crystal	space group	system	functional	remark	result
Y4RuIr	C2/c	Ta substituting for Y (12-fold site), 1 in 16	r²SCAN	-	density of states within about 0.4 eV of the Fermi level 0.785 states/eV per atom
NbSnS2Se2	P-3m1	-	optB88-vdW	-	density of states within about 0.4 eV of the Fermi level 0.331 states/eV per atom
tetragonal CoPtNi3Al3	P4mm, #99	neutral vacancy on the Al sublattice (V_Al) (site 1 of 3), 32-atom cell	optB88-vdW	-	density of states within about 0.4 eV of the Fermi level 0.695 states/eV per atom
rhombohedral Sc4Pt3Ga	R-3m, #166	neutral vacancy on the Sc sublattice (V_Sc) (8-fold site), 32-atom cell	rev-vdW-DF2	-	density of states within about 0.4 eV of the Fermi level 0.661 states/eV per atom
AuCu3-type UIn3	-	substitutional Al on the In site (Al_In), 1 in 24	PBEsol	-	density of states within about 0.4 eV of the Fermi level 1.470 states/eV per atom; net spin moment of the cell 0.000 μB
β1-Cu3Al	Fm-3m	W substituting for Cu (next to 4 Al and 4 Cu), 1 in 24	r²SCAN+D3(BJ)-ATM	-	density of states within about 0.4 eV of the Fermi level 0.347 states/eV per atom
tetragonal NbW5Mo2	I4/mmm, #139	-	PBEsol	-	density of states within about 0.4 eV of the Fermi level 0.458 states/eV per atom
tetragonal Ca2CuN2	I4/mmm, #139	substitutional Cd on the Cu site (Cd_Cu), 1 in 9	PBEsol	-	density of states within about 0.4 eV of the Fermi level 0.558 states/eV per atom
hexagonal VCrIr6	P-6m2, #187	substitutional Pd on the Ir site (Pd_Ir) (site 2 of 2), 1 in 18	HSE06	-	density of states within about 0.4 eV of the Fermi level 0.471 states/eV per atom
Fe4Pt3Ni	C2/m	-	r²SCAN	-	density of states within about 0.4 eV of the Fermi level 0.600 states/eV per atom; spin polarisation near the Fermi level -56.57 %; largest spin moment on one atom 3.258 μB
tetragonal CaY2SnN	P4/mmm, #123	neutral B interstitial (B_i), 30-atom cell	v2-sregTM	-	density of states within about 0.4 eV of the Fermi level 0.335 states/eV per atom
GeSi6C	R3m	Ga substituting for Ge, 1 in 4	r²SCAN	-	density of states within about 0.4 eV of the Fermi level 0.117 states/eV per atom
orthorhombic Ag2La4HgSn	Pmmm, #47	substitutional Pb on the Sn site (Pb_Sn), 1 in 4	r²SCAN+rVV10+SOC	-	density of states within about 0.4 eV of the Fermi level 0.902 states/eV per atom
tetragonal ScPd9Ag2	P4/mmm, #123	neutral vacancy on the Ag sublattice (V_Ag), 24-atom cell	r²SCAN+SOC	-	density of states within about 0.4 eV of the Fermi level 0.840 states/eV per atom
CaNb2Ir2	I4/mmm	Sc substituting for Nb, 1 in 10	vdW-DF2	-	density of states within about 0.4 eV of the Fermi level 0.594 states/eV per atom
cubic V6WGe	Pm-3, #200	neutral W-on-vanadium antisite defect (W_V), 32-atom cell	r²SCAN	-	density of states within about 0.4 eV of the Fermi level 0.831 states/eV per atom
tetragonal CaMg2Cu2	I4/mmm, #139	-	r²SCAN+D3(BJ)	-	density of states within about 0.4 eV of the Fermi level 0.437 states/eV per atom
B2 VRu	Pm-3m, #221	substitutional Hf on the vanadium site (Hf_V), 1 in 16	HSE06	-	density of states within about 0.4 eV of the Fermi level 1.065 states/eV per atom
Si4GeSn3	Pmm2	Co substituting for Si (site 3 of 3), 1 in 16	HISS	-	density of states within about 0.4 eV of the Fermi level 0.116 states/eV per atom
triclinic Ge2Si3C5	P1, #1	substitutional Bi on the Ge site (Bi_Ge) (next to 1 C), 1 in 8	GFN1-xTB (tight binding)	-	density of states within about 0.4 eV of the Fermi level 0.154 states/eV per atom
monoclinic SrCa3Pt8	Cm, #8	substitutional La on the Ca site (La_Ca) (next to 1 Ca, 12 Pt and 3 Sr), 1 in 9	r²SCAN	-	density of states within about 0.4 eV of the Fermi level 0.549 states/eV per atom
tetragonal CaCuPtGe2	I-4m2, #119	substitutional Sr on the Ca site (Sr_Ca), 1 in 5	HSE06	-	density of states within about 0.4 eV of the Fermi level 0.362 states/eV per atom
In6N2P3Sb	Pm	-	LDA	-	density of states within about 0.4 eV of the Fermi level 0.112 states/eV per atom
tetragonal RbMnAs	P4/nmm, #129	neutral vacancy on the Rb sublattice (V_Rb), 24-atom cell	LDA	-	density of states within about 0.4 eV of the Fermi level 0.509 states/eV per atom; net spin moment of the cell 0.000 μB; largest spin moment on one atom 3.633 μB
monoclinic SrLa2Ag2Al7	C2/m, #12	-	r²SCAN	-	density of states within about 0.4 eV of the Fermi level 0.409 states/eV per atom
orthorhombic Co2Zn2SnGe	Amm2, #38	-	PBEsol	-	density of states within about 0.4 eV of the Fermi level 0.622 states/eV per atom
BaYCuNiO5	P4mm	-	LDA	-	density of states within about 0.4 eV of the Fermi level 0.435 states/eV per atom
cubic Hf2CuGa	Fm-3m, #225	substitutional Co on the Cu site (Co_Cu), 25% Co	HSE06	doubtful: the cells may differ in a second way, such as a distortion that only some of them made, so their differences needn't come from the stated change	density of states within about 0.4 eV of the Fermi level 0.403 states/eV per atom
cubic VCo3	Pm-3m, #221	substitutional Pb on the vanadium site (Pb_V), 1 in 8	PBEsol	-	density of states within about 0.4 eV of the Fermi level 1.135 states/eV per atom
tetragonal LaScGa2	P4/mmm, #123	neutral vacancy on the La sublattice (V_La), 32-atom cell	r²SCAN+SOC	-	density of states within about 0.4 eV of the Fermi level 0.594 states/eV per atom
GdTe3	-	substitutional I on the Te site (I_Te) (6-fold site) in a sheet, 1 in 24	HISS	-	density of states within about 0.4 eV of the Fermi level 0.165 states/eV per atom; net spin moment of the cell 55.75 μB; largest spin moment on one atom 7.089 μB
YPd4P2	C2/m	-	r²SCAN	-	density of states within about 0.4 eV of the Fermi level 0.364 states/eV per atom